Calculated properties

1. In2GaN3 in P3m1, Sn_Ga (site 1 of 2), sublattice concentration 1/6: PET-OMat-S (machine-learned potential) substitution energy E_sub 1.11 eV
2. Li2RhPtGa4 in R-3m, In substituting for Ga (14-fold site), under +2% of biaxial strain in the (0001) plane ({111} on the underlying cubic axes), 1 in 16: PET-MAD-S 1.6 (machine-learned potential) substitution energy E_sub 0.09 eV
3. Ta5NbN3 in Cm, S substituting for N (site 2 of 2), 1 in 9: SevenNet-l3i5 (machine-learned potential) substitution energy E_sub 1.73 eV
4. CsCl-type FeRh, Ag_Rh, sublattice concentration 1/16: DFT (PBEsol) substitution energy E_sub 1.02 eV
5. ordered In0.25Ga0.25Al0.5N in Pm, Mg_Al (site 2 of 2), sublattice concentration 1/8: RPBE (remark: doubtful: it includes the strain energy of another functional's geometry) substitution energy E_sub 2.41 eV
6. HfTiC2 in P4/mmm, O substituting for C (next to 2 Hf and 4 Ti), 1 in 16: SevenNet-0 (machine-learned potential) substitution energy E_sub -4.43 eV
7. W3GeSi5 in Fmm2, Zr substituting for W (next to 1 Ge and 9 Si), 1 in 9: r2SCAN meta-GGA substitution energy E_sub 0.14 eV
8. Ga2Al2N3P in P3m1, Si_P, sublattice concentration 1/4: DFT (PBEsol) substitution energy E_sub 1.37 eV
9. ordered Cu2Sb0.5As0.5 in P4mm, Ga_As, sublattice concentration 1/4: optB88-vdW (remark: doubtful: it includes the strain energy of another functional's geometry) substitution energy E_sub -0.19 eV
10. Pt5Ga3 in Cmmm, Si substituting for Ga (next to 2 Ga and 10 Pt), 1 in 12: DFT (PBEsol) substitution energy E_sub 0.34 eV
11. ZnAlGaSe4 in I-4, In substituting for Ga, 1 in 5: DFT (PBEsol) substitution energy E_sub 0.22 eV
12. zinc-blende GaN in F-43m, Si substituting for Ga, 1 in 16: rSCAN (remark: doubtful: it includes the strain energy of another functional's geometry) substitution energy E_sub 0.20 eV
13. ZrTiSi4 in Amm2, Mo substituting for Ti, 1 in 5: DFT (PBEsol) substitution energy E_sub 1.45 eV
14. ordered Hf0.5Ti0.5N in P-6m2, W_Ti, sublattice concentration 1/9: PET-MAD-S 1.6 (machine-learned potential) substitution energy E_sub 2.93 eV
15. rhombohedral BaTiO3 in R3m, Ta substituting for Ti, 1 in 7: RPBE (remark: doubtful: it includes the strain energy of another functional's geometry) substitution energy E_sub 0.90 eV
16. CaF2-type NiSi2, Bi_Si, sublattice concentration 1/16: DFT (PBE) substitution energy E_sub 2.72 eV